{"compound": "VMo5", "space_group": "No. 65", "method": "r2SCAN+SOC", "DOS within ~0.2 eV of EF [states/eV per atom]": 0.498}
{"compound": "Y3RhAl3Sn2", "space_group": "No. 189", "method": "DFT-PBEsol", "V/N [Å³/atom]": 21.2}
{"compound": "molybdenum disulfide", "space_group": "No. 166", "system": "constrained to the HfS2 lattice", "method": "r2SCAN+rVV10", "DOS within ~0.2 eV of EF [states/eV per atom]": 0.716, "Fermi velocity averaged over the Fermi surface [10⁵ m/s]": 2.093, "spin polarization near the Fermi level [%]": 99.96, "highest spin moment of any atom [μB]": 1.718}
{"compound": "Mg4ZnTe5", "space_group": "No. 119", "method": "DFT-PBEsol", "V/N [Å³/atom]": 32.3}
{"compound": "antimony monohydride", "space_group": "No. 11", "method": "HSE06+D3(BJ)", "calculated energy band gap [eV]": 0.00}
{"compound": "Tl4SbBi3", "space_group": "P-43m", "method": "DFT (r2SCAN)", "DOS within ~0.2 eV of EF [states/eV per atom]": 0.156}
{"compound": "InSbS4", "space_group": "No. 10", "method": "DFT (LDA)", "remark": "doubtful: the gap is so narrow that the bands may be inverted", "electron effective mass m* [m0]": 0.59}
{"compound": "In4NPSb2", "space_group": "No. 82", "method": "DFT-PBEsol", "elastic tensor component C44 [GPa]": 35.68, "Γ-point frequency of the computational cell's topmost phonon branch [cm-1]": 468.5, "ν (Hill average)": 0.317, "theoretical Vickers hardness (Hv, empirical model) [GPa]": 3.943, "polycrystalline longitudinal sound velocity [km/s]": 4.056, "polycrystalline shear wave velocity [km/s]": 2.099}
{"compound": "MgHg3S4", "space_group": "No. 215", "method": "DFT (r2SCAN)", "electron effective mass m* [m0]": 0.10}
{"compound": "AgAl", "space_group": "Pmma", "method": "HSEsol+SOC", "calculated energy band gap [eV]": 0.00}
{"compound": "PbGeTeO6", "space_group": "No. 149", "method": "HSE06+BSE", "Eb^exc of the direct-exciton ground state [eV]": 0.346, "lowest dipole-allowed exciton energy [eV]": 3.461, "n at 589 nm including e–h interaction": 2.130}
{"compound": "HfZr5N6", "space_group": "No. 123", "method": "DFT (r2SCAN)", "DOS within ~0.4 eV of EF [states/eV per atom]": 0.312}
{"compound": "Pb3Hg2SeTe4", "space_group": "No. 166", "method": "MACE-MPA-0 (machine-learned potential)", "remark": "without LO-TO splitting", "highest phonon wavenumber at q = 0 (without LO–TO splitting) [cm-1]": 116}
{"compound": "HgZn4SSe4", "space_group": "No. 160", "system": "biaxially strained by +0.5% in the (10-10) plane", "method": "hybrid DFT (HSE06)", "calculated energy band gap [eV]": 1.14}
{"compound": "Ti2MoAl5", "space_group": "Pmmm", "method": "hybrid DFT (HSE06)", "bulk elastic modulus [GPa]": 132}
{"compound": "Ca2PdCuP2", "space_group": "P-6m2", "method": "optB88-vdW", "DOS within ~0.2 eV of EF [states/eV per atom]": 0.223}
{"compound": "CsKLi2ZrSe4", "space_group": "P2", "system": "-3% uniaxial strain along [100]", "method": "DFT-PBEsol", "V/N [Å³/atom]": 29.2}
{"compound": "ScHf2N", "space_group": "No. 65", "method": "DFT (r2SCAN)", "V/N [Å³/atom]": 17.7}
{"compound": "Ti3In", "space_group": "No. 139", "method": "DFT-PBEsol", "DOS within ~0.2 eV of EF [states/eV per atom]": 0.955, "Fermi velocity averaged over the Fermi surface [10⁵ m/s]": 2.397, "free-carrier plasma energy averaged over all directions [eV]": 3.213, "unscreened plasma energy in the basal plane [eV]": 3.707, "free-carrier plasma energy in the c direction [eV]": 1.870, "⟨ρλ⟩ (orientational average) [10⁻¹⁶ Ω m²]": 14.56}
{"compound": "Sc2InAuO6", "space_group": "No. 2", "method": "DFT (r2SCAN)", "Γ-point frequency of the computational cell's topmost phonon branch [cm-1]": 668.1, "mixing enthalpy with respect to P-1 Sc3AuO6 and P-1 In3AuO6 [meV per atom]": 1.824}
{"compound": "dititanium carbide", "space_group": "No. 166", "method": "LAK", "V/N [Å³/atom]": 13.5}
{"compound": "Pd3Cu", "space_group": "Pmm2", "method": "hybrid DFT (HSE06)", "formation energy from the elements [eV per atom]": -0.09}
{"compound": "NbNiGe", "space_group": "No. 139", "method": "DFT-PBEsol", "V/N [Å³/atom]": 14.0}
{"compound": "Ti3Sn2S5Se5", "space_group": "No. 156", "system": "at p = 6 GPa", "method": "rVV10", "V/N [Å³/atom]": 20.3}